DFT results

Crystal, Space group, System, Method, Remark, Result
Mo₂Nb₄W₃ (10-10) surface, "P-3m1, trigonal", slab thickness = 3.9 Å, r²SCAN, -, average nearest-neighbor distance ⟨dNN⟩ 2.499 Å; slab thickness between the outermost nuclei 2.464 Å; closest atom–atom distance 2.316 Å
Mg2HgZnS4, P3m1, "neutral F interstitial, 32-atom cell, from the pure elements", GGA-PBEsol, -, defect formation energy -2.12 eV
BPt (100) surface, "I4/mmm, tetragonal", slab thickness = 9.5 Å, r²SCAN, -, DOS within ~0.2 eV of EF 0.281 states/eV per atom
BaCaCoO₆W, "F-43m, cubic", -, DFT-LDA, -, DOS within ~0.4 eV of EF 0.341 states/eV per atom; spin polarization near the Fermi level -80.13 %; maximum local spin moment 2.580 μB
BaSiSr (100) surface, "Pnma, orthorhombic", slab thickness = 4.2 Å, SG4, -, ionization potential 2.15 eV
Ag2Al2S2TeSe, P1, -, WC, doubtful: it includes the strain energy of another functional's geometry, excess enthalpy over a mechanical mixture of Cc AgAlSTe and Cc AgAlSSe 4.977 meV/atom
LaYSbBi, R3m, "As substituting for Sb, 1 in 7", GGA-PBEsol, -, substitution energy -0.48 eV
Lu₄O₃S₅, "Cm, monoclinic", -, HSE, doubtful: the cell and its end members may not have kept one structure, excess enthalpy over a mechanical mixture of C2/m LuO₂ and C2/m LuS₂ 80.22 meV/atom
RuIr2Co, I4/mmm, "(100) surface, 3.7 Å film", GGA-PBEsol, "doubtful: the cells may be in different spin or electronic states, so their differences needn't come from the stated change", magnetization M 0.46 μB per atom
HfSe₁₀Sn₄, "P-3m1, trigonal", "I at the Se position (site 3 of 5), 1 out of 30", HSE06+D3(BJ), doubtful, calculated widest band gap in the vicinity of the Fermi level 0.911 eV
Hg₂Yb (11-20) surface, "P6/mmm, hexagonal", slab thickness = 9.7 Å, r²SCAN, -, average nearest-neighbor distance ⟨dNN⟩ 2.999 Å; slab thickness between the outermost nuclei 7.842 Å; closest atom–atom distance 2.806 Å
AlB2-type BaGa₂, -, -, r²SCAN, -, DOS within ~0.4 eV of EF 0.521 states/eV per atom